Simulation summary

compound, system, functional, remark, result
aqueous cleavage of the Si-C bond of Si(OH)3-CH2SiH3 (a cluster model of SiC or SiCO) by HF with H3O⁺, "1 mol dm⁻³ preassociated etchant, 3 further water molecules treated explicitly, direct adduct-free route, not the lowest-lying one located", ωB97M-V/C-PCM//B3LYP-D4, this method missed its lab check, Gibbs energy barrier at 25 °C (largest rise from the reactants or any minimum reached first) 151.6 kJ/mol
Si-N cleavage reaction in the SiN_x wet etch by aqueous H₃PO₄ (model cluster Si(NH₂)₃-N(SiH₃)₂), "extra explicit waters: 3, etchant: 1 M, mechanism: associative", ωB97M-V/C-PCM//B3LYP-D4, "this method missed its lab check; probably overstates the barrier, as another protonated group would leave first; ωB97M-V's Si-N barriers are far below those from measured etch rates", "Gibbs energy barrier at 25 °C (largest rise from the reactants or any minimum reached first) 77.3 kJ/mol; log10 of the Eyring rate per bond in s⁻¹ (25 °C, 1 mol/L of etchant) -0.7"
Si-Si scission by HF(aq) (Si model cluster: Si(OH)F₂-SiH₃), "3 additional explicit waters, etchant concentration 1 mol/L, associative mechanism, alternative to the lowest-energy path located", DLPNO-CCSD(T)/CBS//B3LYP-D4 plus ωB97M-V/SMD solvation, this method missed its lab check, Gibbs energy barrier at 25 °C (largest rise from the reactants or any minimum reached first) 108.2 kJ/mol
cleavage by aqueous HF₂⁻ of the Si–O bond in the PSG cluster model SiF₃-OPO(OH)₂, "3 additional explicit waters, etchant concentration 1 mol/L, associative mechanism, alternative to the lowest-energy path located", ωB97M-V/C-PCM//B3LYP-D4, this method missed its lab check, Gibbs energy barrier at 25 °C (largest rise from the reactants or any minimum reached first) 34.7 kJ/mol
Sn–O bond cleavage in Sn(OH)₃-OSn(OH)₃ (a cluster model of SnO₂) by F⁻ in aqueous solution, "3 further explicit waters, etchant at 1 mol/L, a second alternative to the lowest path found, a path on which the metal first binds the new group", PBE0-D3(BJ)/SMD//B3LYP-D4, "this method missed its lab check; the metal has fewer neighbors than in many solids, so may react far more easily than its film; the metal may hold too few waters; ωB97M-V's barriers on metals are below measured ones; forms with a further bridge, which can be much lower, were left out", Gibbs energy barrier at 25 °C (largest rise from the reactants or any minimum reached first) 47.3 kJ/mol
aqueous-phase reaction of OH⁻ with the hydrogen-terminated Si10 cage that cleaves the SiH₂-Si bond at an edge site representing the (100) surface, "explicit solvation by 3 further H2O, 1 mol dm⁻³ etchant, direct mechanism involving no adduct, as an alternative to the lowest route found", r2SCAN-D4/SMD//B3LYP-D4, this method missed its lab check, Gibbs energy barrier at 25 °C (largest rise from the reactants or any minimum reached first) 60.3 kJ/mol
Si-Si bond-breaking attack of OH⁻(aq) on the Si(OH)₃-SiH₃ cluster model of silicon, "extra explicit waters: 3, etchant: 1 M, mechanism: associative", ωB97M-V/C-PCM//B3LYP-D4, this method missed its lab check, "Gibbs energy barrier at 25 °C (largest rise from the reactants or any minimum reached first) 47.2 kJ/mol; log10 of the Eyring rate per bond in s⁻¹ (25 °C, 1 mol/L of etchant) 4.5"
H₂SO₄-assisted hydrolysis of the Si–N bond in the silicon nitride cluster model Si(NHSiH₃)₃-NH₂ in aqueous solution, "explicit solvation by 3 extra waters, 1 molar etchant in preassociated form, associative channel", LC-ωPBE-D3(BJ)/SMD//B3LYP-D4, this method missed its lab check; ωB97M-V's Si-N barriers are far below those from measured etch rates, "Gibbs energy barrier at 25 °C (largest rise from the reactants or any minimum reached first) 37.9 kJ/mol; log10 of the Eyring rate per bond in s⁻¹ (25 °C, 1 mol/L of preassociated etchant) 6.2"
aqueous In-O scission with HF as the etching species (In(OH)F(H₂O)-OIn(OH)₂(H₂O) cluster for In₂O₃), "extra explicit waters: 3, etchant: 1 M, path: new group binds to the metal first", r2SCAN-D4/SMD//B3LYP-D4, "this method missed its lab check; the metal has fewer neighbors than in many solids, so may react far more easily than its film; the metal may hold too few waters; ωB97M-V's barriers on metals are below measured ones; forms with a further bridge, which can be much lower, were left out", "Gibbs energy barrier at 25 °C (largest rise from the reactants or any minimum reached first) 40.7 kJ/mol; log10 of the Eyring rate per bond in s⁻¹ (25 °C, 1 mol/L of etchant) 5.7"
the aqueous cleavage of the Si-H bond of Si(SiH3)(PH2)(OH)-H (a cluster model of silicon with phosphorus) by F⁻, "3 further explicit waters, etchant at 1 mol/L, an alternative to the lowest path found, associative path", ωB97M-V/SMD//B3LYP-D4, this method missed its lab check, Gibbs energy barrier at 25 °C (largest rise from the reactants or any minimum reached first) 88.1 kJ/mol
aqueous cleavage of the Hf-N bond of Hf(NH2)3-NHHf(NH2)3 (a cluster model of a nitrogen-rich nitride of Hf) by acid hydrolysis with H3O⁺, "1 M etchant, +3 explicit H2O, hydrolytic cleavage", ωB97M-V/C-PCM//B3LYP-D4, "this method missed its lab check; the metal has fewer neighbors than in many solids, so may react far more easily than its film; the metal may hold too few waters; ωB97M-V's barriers on metals are below measured ones; forms with a further bridge, which can be much lower, were left out", "Gibbs energy barrier at 25 °C (largest rise from the reactants or any minimum reached first) 33.8 kJ/mol; log10 of the Eyring rate per bond in s⁻¹ (25 °C, 1 mol/L of etchant) 6.9"
Si-H cleavage by OH⁻(aq) in SiH₂(SiH₃)-H (cluster model for Si), "extra explicit waters: 3, etchant: 1 M, mechanism: associative", r2SCAN-D4/SMD//B3LYP-D4, this method missed its lab check, "Gibbs energy barrier at 25 °C (largest rise from the reactants or any minimum reached first) 61.2 kJ/mol; log10 of the Eyring rate per bond in s⁻¹ (25 °C, 1 mol/L of etchant) 2.1"
"aqueous cleavage of the Si-C bond of Si(OH)3-CH2Cl (a cluster model of a low-k film, as made or after a plasma) by F⁻", "extra explicit waters: 3, etchant: 1 M, mechanism: associative", ωB97M-V/SMD//B3LYP-D4, this method missed its lab check, "Gibbs energy barrier at 25 °C (largest rise from the reactants or any minimum reached first) 124.6 kJ/mol; log10 of the Eyring rate per bond in s⁻¹ (25 °C, 1 mol/L of etchant) -9.0; log10 of the second-order Eyring rate constant per bond in L mol⁻¹ s⁻¹ (25 °C, dilute limit) -9.0"
water-induced rupture of the Si–Si bond in the model SiGe cluster Si(GeH₃)₂(OH)-SiH₃ in aqueous medium, "neat H₂O, direct path not via an adduct, 3 added explicit H₂O", ωB97M-V/C-PCM//B3LYP-D4, this method missed its lab check, "Gibbs energy barrier at 25 °C (largest rise from the reactants or any minimum reached first) 116.2 kJ/mol; log10 of the Eyring rate per bond in s⁻¹ (25 °C, in pure water) -7.6"
aqueous cleavage of the Si-O bond of SiF3-OSO2OH (a cluster model of SiO2 in sulfuric acid) by acid hydrolysis with H3O⁺, "extra explicit waters: 3, etchant: 1 M, mechanism: associative", r2SCAN-D4/SMD//B3LYP-D4, "this method missed its lab check; a lower path may exist; probably too high, as the hydronium must stay beside the bond", "Gibbs energy barrier at 25 °C (largest rise from the reactants or any minimum reached first) 27.2 kJ/mol; log10 of the Eyring rate per bond in s⁻¹ (25 °C, 1 mol/L of etchant) 8.0"
aqueous etch step in which OH⁻ breaks the Si-N bond of Si(NH₂)₂-NH in silicon nitride modeled as the ring cluster Si(NH₂)₂NH(SiH₂NH)₂, "3 additional explicit waters, etchant concentration 1 mol/L, associative mechanism, alternative to the lowest-energy path located", ωB97M-V/C-PCM//B3LYP-D4, this method missed its lab check; ωB97M-V's Si-N barriers are far below those from measured etch rates, Gibbs energy barrier at 25 °C (largest rise from the reactants or any minimum reached first) 89.4 kJ/mol